First-principles data

Calculations on ScNiPt2 in I4/mmm with DFT-r2SCAN yield a ħω_p (intraband, unscreened) of 4.50 eV, a lowest volume plasmon energy E_p of 11.89 eV, a solar absorptance α_s (opaque) of 43 %, a visible light transmittance of a 10 nm film of 18 % and an average interband dielectric loss factor ε″ over the 800–2500 nm band of 27.